Calculated properties

Task: estimate the detailed balance with unit sticking on RPBE//rev-vdW-DF2 result for Al(N(CH3)2)(CH3)2 adsorbed on Mo(321) (remark: the same calculation in rev-vdW-DF2 missed its lab check on binding energies; some starts fell apart, so it may be short-lived).
Answer: log10 of the desorption rate constant in s⁻¹ (200 °C) 3.7, log10 of the desorption rate constant in s⁻¹ (300 °C) 6.4 and log10 of the desorption rate constant in s⁻¹ (400 °C) 8.3

Task: estimate the detailed balance with unit sticking on rev-vdW-DF2 result for MoOCl adsorbed on Si-terminated tetragonal MoSi2(112) (remark: this method missed its lab check on binding energies).
Answer: log10 of the desorption rate constant in s⁻¹ (200 °C) -41.2, log10 of the desorption rate constant in s⁻¹ (300 °C) -30.8 and log10 of the desorption rate constant in s⁻¹ (400 °C) -23.5

Task: estimate the detailed balance with unit sticking on optB88-vdW//rev-vdW-DF2 result for adsorbed WO₂Br on W(110) (remark: the same calculation in rev-vdW-DF2 missed its lab check on binding energies).
Answer: log10 of the desorption rate constant in s⁻¹ (200 °C) -37.0, log10 of the desorption rate constant in s⁻¹ (300 °C) -27.3 and log10 of the desorption rate constant in s⁻¹ (400 °C) -20.5

Q: What does detailed balance with unit sticking on optB88-vdW//rev-vdW-DF2 give for adsorbed C₂H₂ on Ru(101̄1) (remark: the same calculation in rev-vdW-DF2 missed its lab check on binding energies)?
A: The log10 of the desorption rate constant in s⁻¹ (200 °C) is -16.7, the log10 of the desorption rate constant in s⁻¹ (300 °C) is -10.9 and the log10 of the desorption rate constant in s⁻¹ (400 °C) is -6.8.

Task: estimate the detailed balance with unit sticking on RPBE//rev-vdW-DF2 result for CoCl₂ on the Al/Co-terminated (110) surface of CoAl (remark: the same calculation in rev-vdW-DF2 missed its lab check on binding energies).
Answer: log10 of the desorption rate constant in s⁻¹ (200 °C) -0.7, log10 of the desorption rate constant in s⁻¹ (300 °C) 2.4 and log10 of the desorption rate constant in s⁻¹ (400 °C) 4.5

Task: estimate the detailed balance with unit sticking on r2SCAN+rVV10//rev-vdW-DF2 result for SiH₃Cl adsorbed on C49 TiSi₂(021) with Si termination (a < c < b setting) (remark: the same calculation in rev-vdW-DF2 missed its lab check on binding energies).
Answer: log10 of the desorption rate constant in s⁻¹ (200 °C) 12.1, log10 of the desorption rate constant in s⁻¹ (300 °C) 12.7 and log10 of the desorption rate constant in s⁻¹ (400 °C) 13.1

Q: What does detailed balance with unit sticking on r2SCAN+rVV10//rev-vdW-DF2 give for BH₂OC(CF₃)(CHC(CF₃)(O)) on the (111) surface of copper (remark: the same calculation in rev-vdW-DF2 missed its lab check on binding energies; some starts fell apart, so it may be short-lived)?
A: The log10 of the desorption rate constant in s⁻¹ (200 °C) is 7.5, the log10 of the desorption rate constant in s⁻¹ (300 °C) is 9.3 and the log10 of the desorption rate constant in s⁻¹ (400 °C) is 10.6.

Task: estimate the detailed balance with unit sticking on r2SCAN+rVV10//rev-vdW-DF2 result for Ru(acac)3 adsorbed on Al-terminated RuAl(100) (acac: acetylacetonate) (remark: the same calculation in rev-vdW-DF2 missed its lab check on binding energies).
Answer: log10 of the desorption rate constant in s⁻¹ (200 °C) -14.5, log10 of the desorption rate constant in s⁻¹ (300 °C) -8.2 and log10 of the desorption rate constant in s⁻¹ (400 °C) -3.7

Task: estimate the detailed balance with unit sticking on RPBE//rev-vdW-DF2 result for Zn atom adsorbed on the Rh(111) surface (remark: the same calculation in rev-vdW-DF2 missed its lab check on binding energies).
Answer: log10 of the desorption rate constant in s⁻¹ (200 °C) 1.5, log10 of the desorption rate constant in s⁻¹ (300 °C) 3.6 and log10 of the desorption rate constant in s⁻¹ (400 °C) 5.1

Q: What does detailed balance with unit sticking on r2SCAN+rVV10//rev-vdW-DF2 give for CH₃CH(CH₃)NCHCH₃ on Si-terminated CoSi₂(111) (remark: the same calculation in rev-vdW-DF2 missed its lab check on binding energies)?
A: The log10 of the desorption rate constant in s⁻¹ (200 °C) is 4.1, the log10 of the desorption rate constant in s⁻¹ (300 °C) is 6.7 and the log10 of the desorption rate constant in s⁻¹ (400 °C) is 8.5.

Q: What does detailed balance with unit sticking on r2SCAN+rVV10//rev-vdW-DF2 give for adsorbed CH₃OH on Ir(211) (remark: the same calculation in rev-vdW-DF2 missed its lab check on binding energies)?
A: The log10 of the desorption rate constant in s⁻¹ (200 °C) is 5.0, the log10 of the desorption rate constant in s⁻¹ (300 °C) is 6.8 and the log10 of the desorption rate constant in s⁻¹ (400 °C) is 8.1.

Task: estimate the detailed balance with unit sticking on RPBE//rev-vdW-DF2 result for MoCl₃ on Si-terminated Mo₃Si(110) (remark: the same calculation in rev-vdW-DF2 missed its lab check on binding energies).
Answer: log10 of the desorption rate constant in s⁻¹ (200 °C) -7.2, log10 of the desorption rate constant in s⁻¹ (300 °C) -2.8 and log10 of the desorption rate constant in s⁻¹ (400 °C) 0.3

Q: What does detailed balance with unit sticking on rev-vdW-DF2 give for TaF3 adsorbed on N-terminated ε-TaN(10-11) (remark: this method missed its lab check on binding energies)?
A: The log10 of the desorption rate constant in s⁻¹ (200 °C) is -33.4, the log10 of the desorption rate constant in s⁻¹ (300 °C) is -24.5 and the log10 of the desorption rate constant in s⁻¹ (400 °C) is -18.3.